DFT results

silver(II) fluoride (AgF$_{2}$) in P2$_{1}$/c, (001) biaxial strain, ε$_{∥}$ = +1%, ε$_{⊥}$ = 0 by AM05 -> density of electronic states g(E) within roughly 0.2 eV on either side of the Fermi level 0.435 states/eV per atom